Simulation summary

[DFT (PBEsol)] In4AuSb5 (space group I-4): formation energy per atom = 0.01 eV/atom
[DFT (r2SCAN)] BaNiZnCl6 (space group P312): lowest zone-center optical phonon frequency (negative if imaginary) = 58.63 cm^-1
[optB88-vdW] Pb4CdTe5 (space group I4/mmm): computed band-gap energy = 0.19 eV
[DFT (r2SCAN)] Mg2SnZn2O5 (space group R3m): theoretical density = 4.899 g cm⁻³, average distance from each atom to its closest neighbor = 1.999 Å, lattice parameter along the a axis = 3.237 Å, unit-cell edge length c = 42.37 Å, average of the 4 shortest interatomic distances from the Sn site = 2.301 Å